Simulation summary

We ran rev-vdW-DF2 on r2SCAN+rVV10 geometries on one NO molecule in amorphous TiSi2O6 (at one cell's bottleneck, in a ring of 2 Ti, 4 Si and 6 O atoms, centred 1.88 Å from the nearest atom of the undisturbed glass, closest contact N to O 2.46 Å) (remark: not checked against measurements; a learned potential made the glass; the search can miss sites where the gas takes an electron or reacts; counted from a lower form of the glass) and found that its diffusion barrier (highest point on the lowest-barrier path through the glass, relative to the lowest-energy site) is 1.14 eV.

When one Ar atom in amorphous HfAl2O5 (at one cell's bottleneck, in a ring of 4 Al, 1 Hf and 5 O atoms, centred 1.84 Å from the nearest atom of the undisturbed glass, closest contact Ar to O 2.38 Å) is calculated with r2SCAN on r2SCAN+rVV10 geometries (remark: not checked against measurements; a learned potential made the glass; counted from a lower form of the glass), the diffusion barrier (highest point on the lowest-barrier path through the glass, relative to the lowest-energy site) is 2.77 eV.

We ran r2SCAN+rVV10 on one Ne atom in non-crystalline GeS2 (at one cell's bottleneck, in a ring of 9 Ge and 8 S atoms, centred 2.4 Å from the nearest atom of the undisturbed glass, closest contact Ne to S 2.84 Å) (remark: not checked against measurements; a learned potential made the glass; a lower site may be missing; the top is approximate, as no saddle converged) and found that its diffusion barrier (highest point on the lowest-barrier path through the glass, relative to the lowest-energy site) is 0.38 eV.

When one CO molecule in non-crystalline GeSe2 is calculated with rev-vdW-DF2 on r2SCAN+rVV10 geometries (remark: not checked against measurements; a learned potential made the glass; in some cells a lower path may be missing, or counted from a lower form of the glass, or one of the path's saddles is unconfirmed, so the barrier may be too low, or what the saddle joins is unconfirmed, or the top is approximate, as no saddle converged), the migration barrier from the lowest-energy site to the highest saddle point on the most favorable path through the glass, median across 5 simulation cells is 0.79 eV.